| formula | system | functional | remark | result |
|---|---|---|---|---|
| Ge(100)-(2×1) with every dimer capped by one OH and one H, the OH groups aligned on one side of the row | Cl atom (in Cl3Si; bonded to Si; one of 3 alike) of reacted SiHCl3 (split into Cl3HOSi (with OH from the slab, with no bond to the surface) and H (on Ge)), adsorbate coverage of 0.78 per nm² | r²SCAN+rVV10 | other products may be lower | d(Cl–Si) 2.04 Å; vertical position with respect to the top non-H surface atom prior to adsorption 2.1 Å |
| hydroxylated β-Ga2O3(010), with 5.8 terminal OH and 5.8 bridging OH per nm² | Cl atom (in Cl5Si2; bonded to Si; one of 4 alike) of the adsorbed product of the step O-H* + Si2Cl6 → O-Si(SiCl3)Cl2* + HCl (SiCl3 = trichlorosilyl), coverage 0.73 per nm² | r²SCAN+rVV10 | the product may have lower forms | d(Cl–Si) 2.03 Å; vertical position with respect to the top non-H surface atom prior to adsorption 4.3 Å |
| pristine Pd(111) | Cl atom (in Cl2Si; bonded to Si; one of 2 alike) of reacted SiH2Cl2 (split into Cl2Si (on Pd) and 2 × H (on Pd)), adsorbate coverage of 0.95 per nm² | r²SCAN+rVV10 | other products may be lower | d(Cl–Si) 2.06 Å; vertical position with respect to the top non-H surface atom prior to adsorption 3.3 Å |
| Si(100)-(2×1), with one NH2 and one H on each dimer, and every NH2 on the same side of the row | Cl atom (in ClH2Si; bonded to Si; accepting an H bond from N) of the adsorbed product of the step N-H* + SiH2Cl2 → N-SiH2Cl* + HCl, coverage 0.85 per nm² | r²SCAN+rVV10 | the product may have lower forms | d(Cl–Si) 2.08 Å; H···acceptor distance of the hydrogen bond accepted from N 2.52 Å; vertical position with respect to the top non-H surface atom prior to adsorption 2.3 Å |
| clean m-ZrO2(-111) | Cl atom (in C2H6ClSi; bonded to Si, and to Zr of the surface) of reacted SiMe2Cl2 (split into C2H6ClSi (on O and Zr) and Cl (on Zr)), adsorbate coverage of 0.75 per nm² | r²SCAN+rVV10 | other products may be lower | d(Cl–Si) 2.15 Å; adsorbate–substrate bond distance d(Cl–Zr) 2.87 Å; vertical position with respect to the top non-H surface atom prior to adsorption 1.9 Å |
| hydroxylated anatase TiO2(001), with 4.7 terminal OH per nm² | Cl atom (bonded to Si; one of 2 alike) of intact adsorbed SiCl4, coverage 0.78 per nm² | r²SCAN+rVV10 | the real surface's full reconstruction is left out | d(Cl–Si) 2.04 Å; vertical position with respect to the top non-H surface atom prior to adsorption 2.0 Å |
| GaAs(110), with one OH on each top Ga and one H on each top As | Cl atom (in Cl5Si2; bonded to Si; one of 5 alike) of the adsorbed product of the step O-H* + Si2Cl6 → O-Si(SiCl3)Cl2* + HCl (SiCl3 = trichlorosilyl), coverage 0.74 per nm² | r²SCAN+rVV10 | the surface is metastable, as it has a lower form; the product may have lower forms | d(Cl–Si) 2.04 Å; vertical position with respect to the top non-H surface atom prior to adsorption 4.8 Å |
| non-crystalline HfO2 carrying 6.7 OH per nm² of surface | Cl atom (bonded to Si; accepting 2 H bonds from O) of intact adsorbed SiH3Cl, adsorbate coverage of 0.84 per nm² | r²SCAN+rVV10 | one small patch, and a learned potential made the glass; at best metastable, as a reacted form is lower | d(Cl–Si) 2.28 Å; shortest H···acceptor distance among hydrogen bonds accepted from O 2.33 Å; vertical position with respect to the top non-H surface atom prior to adsorption 0.6 Å |